Simulation summary

- SrPd2Au4 (space group I4/mmm): r2SCAN meta-GGA Pd 4d orbital occupancy per atom 9.5, occupied Pd 4d band centre relative to E_F -2.10 eV, Au 5d orbital occupancy per atom 9.8, occupied Au 5d band centre relative to E_F -4.16 eV
- Na3Pu3SnSe8 (space group R-3m): r²SCAN+rVV10 Se 4p orbital occupancy per atom 4.6, occupied Se 4p band centre relative to E_F -2.57 eV